| crystal | space group | system | method | remark | formation energy [eV] |
|---|---|---|---|---|---|
| Au2InSn2Sb | R3m | neutral Au-on-Sn antisite (next to 4 Au, 3 Sb and 3 Sn), 24-atom cell, from the pure elements | HSE06 | doubtful: it includes the strain energy of another functional's geometry | -0.08 |
| Ca4RhAu3 | R-3m | neutral Au vacancy (8-fold site), 32-atom cell, from the pure elements | PET-MAD-S 1.6 (machine-learned potential) | - | 1.46 |
| Sr2ScIr4Ge3 | P-4m2 | neutral native Ir interstitial, 30-atom host supercell, chemical potentials taken from the elemental phases | PET-MAD-S 1.6 (machine-learned potential) | - | 1.67 |
| CdHgSSe | Cm | neutral Se-site vacancy (next to 3 Cd and 1 Hg), 32-atom host supercell, chemical potentials taken from the elemental phases | PBEsol | - | 1.99 |